The (011) surface of La2Pd5Cu5 in Cmmm was studied in r²SCAN, where its work function φ equals 4.06 eV.

Na₂SiO₃ in Cmc2₁ was studied in r²SCAN, where its K0 equals 69 GPa.

Au₇Sr₂₀TlO₃₂ in I4̄2m was studied in r2SCANh, where its calculated VBM–CBM gap equals 2.83 eV.

Within r²SCAN, Mn₂Zr in P6₃/mmc is found to have a magnetic moment of 0.00 μB/atom.

Pt₃Pd₂Nd in P6/mmm was studied in r²SCAN (remark: 4f moments left out), where its magnetic moment equals 0.00 μB/atom.

SnFe₅ in P3̄m1 was studied in r²SCAN, where its formation energy equals 0.05 eV per atom.

the VSCl (0 1 1) surface in Pmmn was studied in r2SCAN+D4, where its γ_surf equals 0.38 J m⁻².

Within r2SCAN+rVV10, the Hᵢ defect in Nd₃SbTe₂ in Immm (remark: 4f moments left out) is found to have a binding energy for single-H insertion of -0.19 eV, an effective volume of one added hydrogen atom of 5.9 Å3 and a ΔM_tot of the cell on adding one H atom of 0.00 μ_B.

Within r²SCAN, an isolated Ge impurity in Ta₅HfC₅ in C2/m is found to have a solution enthalpy ΔH_sol of germanium of 3.60 eV, a solution energy of Ge referenced to its chemical potential at saturation of 3.72 eV and a change in crystal volume on incorporating a single germanium impurity of 11.9 Å3.

the InAu (1 0 1) surface in Pnma was studied in RPBE, where its γ_surf equals 0.39 J m⁻².

HfTa2B4 in Immm was studied in r²SCAN, where its crystal density equals 13.02 g/cm^3, its energy above the convex hull of competing phases equals 17 meV per atom, its cohesive energy Ec equals 7.67 eV per atom and its electronic density of states at the Fermi level N(EF) equals 0.13 per eV per atom.

RbInMo2O8 in P-3m1 was studied in r²SCAN, where its crystal density equals 3.83 g/cm^3, its energy above the convex hull of competing phases equals 7 meV per atom and its cohesive energy Ec equals 5.23 eV per atom.